Calculated properties

When the ionizing collision of an electron with a free C2F3 molecule producing C2F2 + F⁺ + 2e (parent molecule: trifluorovinyl radical) is calculated with B2GP-PLYP-D3(BJ)//ωB97X-D3(BJ) (remark: not checked against measurements), the thermodynamic threshold (T = 0 K) is 20.44 eV.
We ran r²SCAN+rVV10//rev-vdW-DF2 on the surface step SiCl* + H* → HCl* + Si* over Co/Si-terminated CoSi(100) (remark: the same calculation in rev-vdW-DF2 missed its lab check; the slab's lower magnetic state isn't used) and found that its activation energy relative to the separately adsorbed reactants is 1.12 eV.
We ran r²SCAN+rVV10//rev-vdW-DF2 on the reaction Zn(C2H5)2F* → Zn(C2H5)2* + F* on Mo(110) (remark: this method puts whole depositions too far uphill; a bond is so stretched that an adsorbate may be little more than its pieces) and found that its reaction energy relative to isolated adsorbed species, without coadsorbate interactions is -0.22 eV.
We ran transition-state theory on optB88-vdW//r²SCAN+rVV10 on tricarbonyl(trimethylenemethane)ruthenium adsorbed on a full inhibitor layer of butanal (bound by butanal → C4H7O* + ½ H2; 3.8 per nm²) on clean ruthenium (0001) surface (1.57 nm² surface unit cell) (remark: not checked against measurements; with estimated vibrations) and found that its E_a(molecular desorption, 250 °C) in the Arrhenius rate law is 0.62 eV, its decadic logarithm of the molecular desorption rate constant in s⁻¹ at 150 °C is 10.2, its decadic logarithm of the molecular desorption rate constant in s⁻¹ at 250 °C is 11.6 and its decadic logarithm of the molecular desorption rate constant in s⁻¹ at 350 °C is 12.5.
We ran HSE06 ΔSCF on r²SCAN geometries on a Zn atom (neighbours O at 1.90, 1.98, 1.99 and 2.16 Å; nearest metal Ga at 2.83 Å) in amorphous InGaZnO4 of low density (4.75 g/cm³) (defect-free, quenched sample 1) (remark: not checked against measurements; a learned potential made the glass) and found that its ΔBE(Zn 2p) relative to the Zn mean in the defect-free film is -0.16 eV.
We ran DFT-r2SCAN on the Ir/TiC/Ir via interface, fcc Ir(111) on both sides, with 4 atomic planes of rock-salt TiC(001) (lowest layer named first, shared in-plane supercell holding 16:11:16 surface cells, peak strain 1.3%, angle between close-packed rows across the lower interface 4°, across the upper 4°, metal on the two sides in twinned orientations) (remark: an idealized interface; a lower structure may exist) and found that its TiC/upper Ir interfacial interlayer spacing is 1.99 Å, its minimum C-Ir distance at the interface between the TiC and the upper Ir is 1.98 Å and its minimum Ti-Ir distance at the interface between the TiC and the upper Ir is 2.48 Å.
When an O atom (of a hydroxyl; neighbours Ga at 1.83 Å (which has 4 O), Ga at 1.93 Å (5 O); H at 1.019 Å; 1.02 Å from the defect) at interstitial H (charge -1; as a hydroxyl; nearest metals Ga at 2.2 Å, Ga at 2.7 Å, Ga at 3.0 Å, Ga at 3.2 Å and Ga at 3.3 Å) in am-Ga2O3 is calculated with LAK on r²SCAN geometries (remark: such values missed their lab check; a learned potential made the glass; metals trap two of the electrons, and in HSE06 such forms are almost never as stable as charge +1; includes a lasting rearrangement of the glass), the ¹⁷O NMR quadrupolar coupling parameter C_Q is 6.41 MHz and the η_Q is 0.47.
We ran r²SCAN+rVV10 with HSE06 band edges + a hydrogenic model with r²SCAN's band mass on a substitutional Zn impurity at the Ga site (Zn_Ga) in GaSb (under the most favourable growth conditions for the dopant, Δμ_Zn = 0 eV and Δμ_Ga = -0.3 eV relative to the elemental phases) (remark: an unsure finite-size correction; not checked against measurements) and found that its formation energy at the VBM for charge state 0 is 0.29 eV.
We ran rev-vdW-DF2 on hydrogen transfer from adsorbed CNH to the N-terminated ε-TaN(10-11) surface to form adsorbed CN (remark: a much lower path may exist) and found that its stretched N-H bond length in the TS geometry (bond breaking) is 1.33 Å, its modulus of the imaginary harmonic frequency of the transition structure on a rigid slab is 796 cm-1, its net Bader charge of the adsorbate at the transition state is -0.97 e and its E_ZPE(TS) − E_ZPE(IS) is -0.16 eV.
When a free-standing (111) slab, 0.43 nm thick, of cubic AlIr (Pm-3m) (5 atomic planes, both outermost planes Al, [10-1] transport at 300 K) is calculated with PBEsol + non-self-consistent spin-orbit coupling on rescaled r²SCAN geometries (remark: not checked against measurements; very sensitive to the Fermi level), the ballistic Landauer conductance per unit width at μ − E_F = -0.2 eV is 4.99 G₀/nm, the ballistic Landauer conductance per unit width at μ − E_F = -0.1 eV is 4.79 G₀/nm, the ballistic Landauer conductance per unit width at μ − E_F = +0.1 eV is 1.86 G₀/nm and the ballistic Landauer conductance per unit width at μ − E_F = +0.2 eV is 1.63 G₀/nm.
We ran DFT-HSE06 on the Zn–As complex (Zn_Si–As_Si) in Si (ground-state configuration in each charge state) and found that its ΔE^f (q = 0, hydrostatic, ΔV/V_0 = -1.5%) is 44 meV, its ΔE^f (q = 0, hydrostatic, ΔV/V_0 = +1.5%) is -46 meV, its formation energy relative to the unstrained crystal at -2% biaxial strain in the (001) plane, most stable orientation, defect charge 0 is -26 meV, its formation energy relative to the unstrained crystal at +2% biaxial strain in the (001) plane, most stable orientation, defect charge 0 is -154 meV, its formation energy at -1% strain under [110] uniaxial stress relative to the unstrained crystal, charge state 0, energetically most favourable orientation is -42 meV and its formation energy at +1% strain under [110] uniaxial stress relative to the unstrained crystal, charge state 0, energetically most favourable orientation is -47 meV.
When a complex of added F and an N dangling bond (two Si nearest neighbors) in the vicinity of the Si3N4/Si(001) interface (0.6 Å into the a-Si3N4 from interface 2) is calculated with DFT-r2SCAN (remark: one site in one model; shallow levels aren't counted; a lower structure may be missing), the Fermi-level-independent charge state within the band gap of Si is 0.00 e.
When the reaction Hf(NMe2)4 → C8H23HfN4* + H* (by C-H scission; Hf(NMe2)4 = tetrakis(dimethylamido)hafnium) at a full inhibitor layer of (diethylamino)trimethylsilane (bound by SiMe3(NEt2) → SiC7H18N* + ½ H2; 2.0 per nm²) on clean tungsten (110) surface (1.48 nm² surface unit cell) is calculated with rev-vdW-DF2//r²SCAN+rVV10 (remark: not checked against measurements; the inhibitors move aside, over an unknown barrier), the energy of the adsorbed products relative to the separated reactants is 0.16 eV.
We ran ωB97M-V/SMD//B3LYP-D4 on Si–N bond cleavage in Si(NHSiH3)2(OH)-NHSiH3 (a silicon nitride cluster model) by HF2⁻ with NH4⁺ in aqueous solution (3 extra explicit H2O, [preassociated etchant] = 1 M, associative mechanism) (remark: this method missed its lab check; the change with temperature is unreliable; ωB97M-V's Si-N barriers are far below those from measured etch rates) and found that its effective activation Gibbs energy at 80 °C (maximum rise above the lowest preceding minimum, reactants included) is 68.5 kJ/mol and its per-bond log10 TST rate (rate in s⁻¹) for 1 M preassociated etchant at T = 80 °C is 2.7.
We ran scalar-relativistic CCSD(T) on an isolated neutral Pd–Cs atom pair (zero of energy at infinitely separated atoms, lowest electronic state obtained) (remark: not checked against measurements) and found that its interaction energy at a separation of 0.45 Å is 4670.9 eV, its interaction energy at a separation of 0.5 Å is 3467.8 eV, its interaction energy at a separation of 0.6 Å is 1962.4 eV, its interaction energy at a separation of 0.9 Å is 449.9 eV, its interaction energy at a separation of 1 Å is 283.3 eV and its interaction energy at a separation of 1.1 Å is 177.9 eV.
We ran DFT-r2SCAN on an O atom (bonded to 3 In and 1 Zn; 3.50 Å from the defect) at interstitial H (charge -1; as H on metal; nearest metals In at 1.8 Å, Zn at 1.8 Å, In at 3.0 Å, Zn at 3.1 Å and Zn at 3.2 Å) in amorphous In-Ga-Zn oxide (In:Ga:Zn = 2:1:2) (remark: not checked against measurements; a learned potential made the glass; usually not the lowest form at this charge; without the cell's charged background, about 0.2 eV higher per unit of positive charge; with the core hole its sign may differ) and found that its initial-state oxygen 1s core-electron binding energy minus its mean value in the film without defects is -0.36 eV and its initial-state ΔBE(O 1s) vs. the same atom without the defect is -0.40 eV.
When a w-ZnO(0001) capacitor (Rh(111) electrodes, shorted, V = 0) (8 cation planes thick, fcc Rh strained to fit the film, abrupt single-domain model, at the interface that the polarization points toward) is calculated with r²SCAN+rVV10 (remark: not checked against measurements), the Zn(film)–Rh(electrode) contacts per unit interface area is 25.9 per nm², the shortest Zn(film)–Rh(electrode) distance is 2.54 Å and the interatomic distance averaged over Zn(film)···Rh(electrode) contacts is 2.71 Å.
When a 3-atom Pt cluster on TiN(111), with a full layer of F in the places of the next N (lowest form found, including any reaction with the surface) is calculated with DFT-PBEsol (remark: the same calculation in r2SCAN+rVV10 missed its lab check; may include a change of the surface itself; it reacts with the surface, and a lower structure may well be missing; an idealized termination), the average adatom–adatom binding energy per atom of the cluster, isolated-adatom reference (positive = attractive) is 0.70 eV and the formation energy per atom with respect to bulk metal is 1.95 eV.
When bis(cyclopentadienyl)ruthenium adsorbed on a full inhibitor layer of 3-hexyne (bound by hexyne → C6H9* + ½ H2; 2.7 per nm²), less one molecule per cell, on clean copper (111) surface (1.48 nm² surface unit cell) is calculated with rev-vdW-DF2//r²SCAN+rVV10 (remark: not checked against measurements), the non-dissociative adsorption energy (negative if bound) is -0.74 eV.
We ran ωB97M-V//r²SCAN+rVV10 on the etch reaction MgCl2(s) + 2 CF3COOH(g) → Mg(CF3COO)2(g) + 2 HCl(g) of bulk MgCl2 (R-3m) (remark: only r2SCAN+rVV10 has a lab check's verdict) and found that its overall energy of reaction per atom etched is 2.23 eV.
We ran DFT-HSE06 on amorphous In-Zn-O (In:Zn = 1:3) containing one interstitial O2 molecule (at a site beside a void where it rests at charge 0 as a triplet O2 molecule, with O bonded to Zn at 2.23 Å, and O bonded to In at 2.48 Å) (remark: a learned potential made the glass; not checked against measurements, and a related check on crystals missed; one site in one model) and found that its effective correlation energy U is 1.04 eV.
We ran PBE0-D3(BJ)/SMD//B3LYP-D4 on the aqueous cleavage of the Si-Si bond of SiH2(OH)-SiH3 (a cluster model of silicon) by HF (3 further explicit waters, etchant at 1 mol/L, associative path) (remark: this method missed its lab check; the change with temperature is unreliable) and found that its common logarithm of the transition-state theory (TST) rate per bond per second in 1 molar etchant at 80 °C is -0.9.
When a shorted capacitor of wurtzite GaN (0001) between W(110) electrodes (8 cation planes thick, bcc W strained to fit the film, single domain, planes counted from the interface that the polarization points away from) is calculated with r²SCAN+rVV10 (remark: not checked against measurements; an interface reacted), the DOS at the Fermi level in cation layer 1 is 0.053 per eV per cation, the DOS at the Fermi level in cation layer 2 is 0.0036 per eV per cation, the DOS at the Fermi level in cation layer 3 is 0.00060 per eV per cation, the DOS at the Fermi level in cation layer 4 is 0.00026 per eV per cation, the DOS at the Fermi level in cation layer 5 is 0.00072 per eV per cation and the DOS at the Fermi level in cation layer 6 is 0.0033 per eV per cation.
When the gas-phase reaction SrF2 → SrF + F is calculated with r²SCAN-D4//PBE0-D3(BJ) (remark: not checked against measurements), the bond dissociation enthalpy, ΔH_298 is 571.2 kJ/mol.
We ran HSE06 on r²SCAN geometries on an Al atom inserted into amorphous Si4O5N2 (q = 0, average of the lowest-energy sites of the cells) (remark: not checked against measurements; a learned potential made the glass; charge or spin leaves the guest in some cells) and found that its insertion energy relative to an isolated Al atom is -3.13 eV.
When the step from cyclo[CCH(O)CH2CH2CHCHCH2CH2]* and O* (initial state) to cyclo[CCH(O)CH2CH2CCHCH2CH2]* and OH* (final state) on the Ir(111) facet is calculated with rev-vdW-DF2 (remark: not checked against measurements), the reaction energy relative to isolated adsorbed species, without coadsorbate interactions is -0.28 eV.
We ran ωB97M-V//ωB97X-D3(BJ) on the gas-phase ion-pair formation e⁻ + HiPr-amd → (CH3)2CHNC(CH3)NH⁻ + iPr⁺ + e⁻ (parent molecule: N,N'-diisopropylacetamidine) (remark: not checked against measurements) and found that its thermodynamic threshold (T = 0 K) is 8.67 eV.
We ran ωB97M-V/SMD//B3LYP-D4 on the first transition state in the aqueous cleavage of the Si-Si bond of Si(SiH3)(CH3)(OH)-SiH3 (a cluster model of silicon with carbon) by F⁻ (3 further explicit waters, etchant at 1 mol/L, associative path; at this point: Si-F forms) and found that its Wiberg bond order (WBO) of the silicon–silicon bond to the leaving group is 0.92, its IAO charge on the central Si atom is 1.00 e, its leaving-silicon IAO charge is 0.34 e and its forming-bond Si–F Wiberg index is 0.22.
We ran DFT-r2SCAN on a Zn atom (bonded to 4 O; 3.01 Å from the defect) at interstitial H (charge -1; as H on metal; nearest metals Zn at 1.6 Å, Zn at 1.7 Å, Ga at 2.3 Å, Zn at 2.9 Å and Zn at 3.0 Å) in amorphous In-Ga-Zn-O (In:Ga:Zn = 1:3:6) (remark: not checked against measurements; a learned potential made the glass; usually not the lowest form at this charge; without the cell's charged background, about 0.2 eV higher per unit of positive charge; with the core hole its sign may differ) and found that its initial-state zinc 1s core-electron binding energy minus its mean value in the film without defects is -0.29 eV and its initial-state ΔBE(Zn 1s) vs. the same atom without the defect is -0.04 eV.
We ran r²SCAN+rVV10 on lone chromium atom on a free-standing one-layer 1T-SnS2 membrane with one missing S atom in the top face (where the adatom comes to rest from above, 2D periodic sheet model with 47 atoms) and found that its highest occupied eigenvalue aligned to the electrostatic vacuum potential on the atom's side is -5.70 eV and its LUMO level, with the atom-side vacuum level as zero is -5.28 eV.
We ran r²SCAN+rVV10 on HfCl4 adsorbed on a full inhibitor layer of (dimethylamino)trimethylsilane (bound by SiMe3(NMe2) + H* → SiC3H9* + C2H7N; 2.7 per nm²) on amorphous MoO3 with 4.1 × 10¹⁴ OH/cm² (model of Mo native oxide) (1.46 nm² surface unit cell) (remark: not checked against measurements; one patch of a glass that a learned potential made) and found that its non-dissociative adsorption energy (negative if bound) is -1.00 eV.
When the reaction OH* + Hhfac → hfac* + H2O (Hhfac = hexafluoroacetylacetone (enol)) on methylated amorphous SiO2 with 2.8 × 10¹⁴ Si-CH3/cm² and 1.4 × 10¹⁴ OH/cm² (SiOCH model) (1.45 nm² surface unit cell) is calculated with r²SCAN+rVV10 (remark: one patch of a glass that a learned potential made; the slab may have a lower form), the QTAIM charge of the reacting Si atom at the transition state is 3.35 e and the QTAIM charge of the reacting H atom at the transition state is 0.57 e.